First-principles data

The Sc_Hf–Zr_Hf center in monoclinic hafnium oxide (space group P2₁/c, No. 14) (charge 0, spin 1/2, about C1 symmetry, nucleus: O with 3 Hf at 2.03 to 2.16 Å, 2.76 Å from the atom with the most spin) was studied in HSE, where its oxygen-17 hyperfine interaction tensor eigenvalue closest to zero equals 0.42 MHz, its ¹⁷O HFC principal value A_ii (second largest in magnitude) equals 0.82 MHz, its ¹⁷O HFC principal value A_ii (greatest in magnitude) equals -26.9 MHz and its core-polarisation term of the isotropic ¹⁷O HFCC equals 7.68 MHz.
Within HSE, the Zn_Al–V_Al center in α-alumina (charge -1, spin 3/2, about C1 symmetry, nucleus: O with 4 Al at 1.86 to 2.07 Å, 2.28 Å from the atom with the most spin) (remark: the ground state is unsure) is found to have an oxygen-17 hyperfine interaction tensor eigenvalue closest to zero of -3.04 MHz, a ¹⁷O HFC principal value A_ii (second largest in magnitude) of -3.10 MHz, a ¹⁷O HFC principal value A_ii (greatest in magnitude) of -27.7 MHz and a core-polarisation term of the isotropic ¹⁷O HFCC of 6.70 MHz.
Within HSE, the C_O–Sr_Zr center in baddeleyite (zirconia) (charge +1, spin 1/2, on the O site with 3 Zr at a mean 2.09 Å, about C1 symmetry, nucleus: O with 4 Zr at 2.13 to 2.28 Å, 3.09 Å from the atom with the most spin) (remark: this charge is never the stable one) is found to have an oxygen-17 hyperfine interaction tensor eigenvalue closest to zero of -1.75 MHz, a ¹⁷O HFC principal value A_ii (second largest in magnitude) of -1.81 MHz, a ¹⁷O HFC principal value A_ii (greatest in magnitude) of -14.5 MHz and a core-polarisation term of the isotropic ¹⁷O HFCC of 3.29 MHz.
The Ta_Hf–Oᵢ center in ordered Hf₀.₅Zr₀.₅O₂ (space group Pc, No. 7) (polar orthorhombic phase, Hf and Zr in alternate (001) planes, charge -2, spin 1/2, about C1 symmetry, nucleus: O with 1 Ta at 2.00 Å, 1 Zr at 2.10 Å, 2 Hf at 2.13 to 2.76 Å and 1 O at 2.27 Å, part of the defect, 2.0 Å from the atom with the most spin) was studied in HSE, where its oxygen-17 hyperfine interaction tensor eigenvalue closest to zero equals 4.07 MHz, its ¹⁷O HFC principal value A_ii (second largest in magnitude) equals 5.53 MHz, its ¹⁷O HFC principal value A_ii (greatest in magnitude) equals -6.33 MHz and its core-polarisation term of the isotropic ¹⁷O HFCC equals 1.15 MHz.